## Hg3AsS4Br [P63mc], Tl substituting for Hg, 1 in 12
HSE06 results
remark: doubtful
net spin moment of the cell: 0.000 μB
largest spin moment on one atom: 0.000 μB

## B4Mn [No. 58], (010) facet, 16.0 Å thick film
r²SCAN results
density of states within about 0.2 eV of the Fermi level: 0.107 states/eV per atom
largest spin moment on one atom: 1.832 μB

## Nb2RuTa2 [No. 139]
LDA results
remark: doubtful: it includes the strain energy of another functional's geometry
energy of formation: -0.20 eV/atom

## ordered Ba0.5Ca0.5GaSi [No. 194]
r²SCAN results
lattice constant a: 4.174 Å
lattice constant c: 19.05 Å